PBEsol + transition-state theory with r²SCAN vibrations predicts that the Si adatom on Si-terminated MnP-type PdSi(001) (ideal cut, lowest-energy termination) (remark: the same calculation in r2SCAN missed its lab check on pure metals' adatoms; a lower path may exist; a lower form of the defect may exist; may depend on the cell's size; this ideal face wouldn't be stable in equilibrium; an unusually large prefactor, for which the harmonic approximation is untested) has a log10 of the single-defect diffusivity in the [010] direction in cm² s⁻¹ at 300 °C of -10.5.
RPBE + transition-state theory with r²SCAN vibrations predicts that the surface vacancy V_W on Si/W-terminated WSi2(110) (C11b structure) (bulk-terminated surface) (remark: the same calculation in r2SCAN missed its lab check on pure metals' adatoms; its lowest form is Si vacancy plus Si on W's site; may not be converged with the cell's size; this ideal face wouldn't be stable in equilibrium) has a log10 of the defect diffusivity perpendicular to [-110] in cm²/s at 300 °C of -21.9.